Crystal, Symmetry, System, Method, Remark, Result
MgSc5 intermetallic, P-6m2, "lutetium substitutional on scandium (Lu_Sc) (site 1 of 3), 1 in 20", r2SCAN, -, substitution energy 0.08 eV
Mg2Zn6S5Se3, P3m1, "copper substitutional on zinc (Cu_Zn) (site 3 of 6), 1 in 18", vdW-DF-cx, -, calculated widest gap near the Fermi level 1.330 eV; calculated gap between filled and empty levels 0.000 eV
HgGa2Se2, -, "(010) film, about 9 Å thick ({11-20} on the underlying hexagonal axes)", PBEsol, -, lattice constant a 6.467 Å; lattice constant b 11.11 Å; mean distance to the nearest neighbour 2.538 Å; height between the outermost atoms 7.844 Å
CuPbAsO4, P-1, -, r2SCAN, -, calculated widest gap near the Fermi level 2.222 eV; calculated gap between filled and empty levels 2.222 eV
potassium titanium arsenide (K2TiAs2), Ibam, "scandium substitutional on titanium (Sc_Ti), 1 in 6", HSE06, -, calculated widest gap near the Fermi level 0.986 eV; calculated gap between filled and empty levels 0.000 eV
Sc2HfIr9 intermetallic, P4/mmm, "platinum substitutional on iridium (Pt_Ir) (site 1 of 4), 1 in 18", vdW-DF2, doubtful: it includes the strain energy of another functional's geometry, substitution energy -0.24 eV
zirconium cobalt silicide (Zr3CoSi3), C2/m, "neutral vacant zirconium site (Vac_Zr) (10-fold site), 42-atom cell", r2SCAN, -, density of states within about 0.4 eV of the Fermi level 0.505 states/eV per atom
Hf2Pt9Ga intermetallic, P4/mmm, "neutral gallium-on-platinum antisite (Ga_Pt) (site 3 of 4), 24-atom cell, from the pure elements", PET-OMat-S (machine-learned potential), -, defect formation energy 1.08 eV
yttrium palladium aluminum silicide (Y3PdAl3Si2), P-62m, -, PBEsol, -, lowest optical phonon at the zone centre (negative if imaginary) 120.1 cm⁻¹
lanthanum thallium iodide (LaTlI), -, "neutral iodine-on-thallium antisite (I_Tl) in a sheet, 24-atom cell", r2SCAN, doubtful, work function 4.08 eV
Ag12In3Sn intermetallic, Fmmm, "neutral vacant silver site (Vac_Ag) (next to 8 Ag and 4 In), 32-atom cell, from the pure elements", r2SCAN, -, defect formation energy 0.60 eV
tantalum tungsten molybdenum nitride (TaW3MoN5), P3m1, "chlorine substitutional on nitrogen (Cl_N) (site 1 of 5), 1 in 20", GAM, -, density of states within about 0.4 eV of the Fermi level 0.469 states/eV per atom
HgS, P42/mnm, "(001) surface, 12.5 Å film", HSE06, -, electron affinity 4.92 eV
NbRh2Al intermetallic, -, "(110)-oriented film, about 8 Å thick, with Ga for the outermost Al", PBEsol, -, work function 4.56 eV
SrH2O2, Pnma, "Pb substituting for Sr, 1 in 8", rSCAN, doubtful: it includes the strain energy of another functional's geometry, substitution energy 4.36 eV
Co2Pt2Cu5 intermetallic, Imm2, -, r2SCAN, doubtful, density of states within about 0.4 eV of the Fermi level 0.623 states/eV per atom